Within PBEsol, SnSiO4 in P321 is found to have a mean electron effective mass of 0.49 electron masses.

In3GaSb4 in P-43m was studied in PBEsol (remark: doubtful: the k-mesh, or the interpolation on it, may be too coarse), where its shear modulus (Hill average) equals 14.69 GPa, its Young's modulus (Hill average) equals 39.72 GPa, its Poisson's ratio (Hill average) equals 0.352, its Vickers hardness (empirical estimate) equals 2.218 GPa, its longitudinal speed of sound in a polycrystal equals 3.376 km/s and its transverse speed of sound in a polycrystal equals 1.612 km/s.

Within PBE, a neutral Cu interstitial in Sn3Ge5 in Amm2 (32-atom cell) is found to have a density of states within about 0.4 eV of the Fermi level of 0.162 states/eV per atom.

A nanosheet of In4Se3S was studied in r2SCAN (remark: doubtful), where its ionization potential equals 6.34 eV.